Calculated properties

Crystal  Space group  Case  Method  Work function [eV]
Ga1 Pd2 Zr1  #225  (111) facet  r2SCAN  4.74
AuZr3N2  Cmcm  (001) surface  r2SCAN  3.29
CeMg2Si2-type BaPd2As2  -  (001) facet  r2SCAN  1.97
Mg1 N2 W1  #194  (10-10) facet  r2SCAN  3.66
Rh3TlB2  P-6m2  (0001) surface  r2SCAN+rVV10  4.07
YbScAu2  Fm-3m  (110) surface  r2SCAN+rVV10  3.39
Al12 Mn1  #204  (100) facet  r2SCAN  4.02
Ca1 Mg1 Si1  #194  (10-12) facet  r2SCAN  2.96
Yb2Pd2Cd  P4/mbm  (100) surface  r2SCAN  3.62
Au1 Ca1 Pb1  #59  (021) facet  r2SCAN  3.28
Fe1 P1 W1  #62  (011) facet  r2SCAN  4.31